r2SCAN-D4/SMD//B3LYP-D4 with no outer waters run on aqueous conversion of [Ce(C2H3O2)(OH)(H2O)5]⁺ (distorted dodecahedral, doublet, ligand bound by 2 carboxyl O) to [Ce(C2H3O2)(OH)(H2O)3]⁺ (pentagonal pyramidal, doublet, ligand bound by 2 carboxyl O), balanced by liquid water; ligand, in any protonation state: acetate (remark: not checked against measurements; Ce's f orbital was held fixed, which can move it by several kJ/mol) finished: standard free energy change ΔG° at 25 °C = 2.1 kJ/mol
RPA@PBEsol on r2SCAN+rVV10 geometries run on bilayer of WSSe (Se-W-S from the bottom) on WSe2 midway between AbA BaB and AbA CbC stacking, sites lettered from the bottom, anions in capitals, strained to a common lattice (remark: not checked against measurements; sensitive to the layer spacing, which this method didn't relax) finished: ΔE_tot w.r.t. AbA BaB stacking = 25.08 meV per unit cell